Mg3ZnO4 [P63mc] / py-sc-fermi, on r²SCAN's energies with HSE06's band edges / Fermi level position above the valence band edge at 700 K 1.85 eV / log₁₀ of the hole density p (cm⁻³) at 700 K 7.5
monoclinic Hg$_2$Zn$_2$TeSe$_3$ [C2] / r²SCAN+rVV10 / atomic volume 27 A^3/atom
tetragonal Ba$_2$InSb$_2$F [P4$_2$/mcm], (100) slab / r²SCAN+rVV10 / surface energy 0.6 J/m^2
monoclinic Ir$_{10}$Au$_{22}$Be$_{15}$ [Pm], (001) slab / r2SCAN meta-GGA / adsorption energy of the undissociated H$_2$O molecule with the r²SCAN meta-GGA -0.22 eV
CaHf2N3 [P-3m1], (10-12) surface, slab: large / RPBE / adsorption energy of atomic hydrogen at the GGA-RPBE level -0.33 eV
tetragonal Hf$_3$Cu$_2$Ag [P4/nmm] / r2SCAN meta-GGA / elastic shear modulus 37 GPa / Young's modulus (Y) 103 GPa
orthorhombic palladium disulfide [Pbca], (001) slab / r2SCAN meta-GGA / surface energy 0.1 J/m^2
monoclinic Cr$_2$ZrTe$_4$ [Cm] / r²SCAN+rVV10 / atomic volume 26 A^3/atom
tetragonal Ti$_2$TcFe [P4/mmm], (112) slab / r2SCAN meta-GGA / work function 3.8 eV
Ba3Ga4O6(AsO4)2 [P321] / r2SCAN meta-GGA / net magnetization 0.0 μB per atom
rhombohedral Nb$_3$SeS$_4$ [R3m] / r2SCAN meta-GGA (remark: the magnetic order is undecided) / maximum local magnetic moment 0.97 Bohr magnetons / saturation magnetic polarisation J$_s$ 0.05 T / spin polarization ratio at the Fermi energy (absolute value) 39 % / energetic preference for ferromagnetism over the lowest-lying alternative ordering 0.0 meV per magnetic atom
hexagonal Ba$_3$Co(CN)$_3$ [P6$_3$/m], H$_\text{i}$ / r²SCAN, against HSE06's band edges / donor ionization energy ΔE$_D$ from the conduction band edge 0.49 eV / energy separation between the deepest defect level and the nearest band edge 0.49 eV / acceptor ionization energy 0.69 eV / E$_f$(H_i⁺, E$_F$ = E$_{VBM}$) -0.08 eV
hexagonal Ba$_{14}$Ag$_{13}$ZnSiSb$_{13}$ [P-6] / HSEsol / theoretical electronic band gap 0.4 eV
Sc2Ti19Al39 [Pmmm], (011) surface / r2SCAN meta-GGA / surface energy 1.9 J/m^2
Ti3O [Pmma] / r2SCAN meta-GGA / E$_f$ -1.5 eV atom⁻¹
orthorhombic strontium pyrotantalate [Cmc2$_1$] / r²SCAN, with faces that a learned potential relaxed and DFT didn't / energy of formation of a 5 nm nanocrystal based on surface slabs optimised with an ML potential instead of DFT -3.201 eV atom⁻¹
tetragonal Li$_6$TeS$_2$ [I4/mmm] / HSE06 hybrid DFT / E$_f$ -1.3 eV atom⁻¹
triclinic GeSi$_{38}$BC$_{39}$As [P1] / r2SCAN meta-GGA / optical dielectric constant calculated with r2SCAN 6.79
CaMg4ZnN4 [P-31m] / r2SCAN meta-GGA / atomic volume 13 A^3/atom
orthorhombic CuIn$_{11}$W$_{12}$O$_{48}$ [Fmmm] / r²SCAN+U (remark: the magnetic order is undecided) / net magnetization 0.1 μB per atom
hexagonal RbZr$_4$O$_2$N$_3$ [P6$_3$/mmc] / r2SCAN meta-GGA / elongation of the equilibrium morphology 1 / degree of flatness of the equilibrium particle shape 7.44 / area fraction of the dominant facet family in the Wulff shape 79 % / weighted surface energy γ̄ (Wulff shape) 0.48 J/m^2 / nanoparticle formation energy (size 5 nm) -2.124 eV atom⁻¹ / degree of sphericity of the equilibrium crystal habit 0.52
orthorhombic Ce$_7$Cu$_2$O$_{16}$ [Fddd] / r²SCAN+U / mass density 6.94 g/cm3 / E$_{hull}$ (compound itself excluded from the hull) 52 meV atom⁻¹
triclinic Ti$_2$GeO$_6$ [P-1] / r2SCAN meta-GGA / atomic volume 13 A^3/atom
CaHg2Cd3F12 [Pmm2] / r2SCAN meta-GGA / optical dielectric constant calculated with r2SCAN 2.78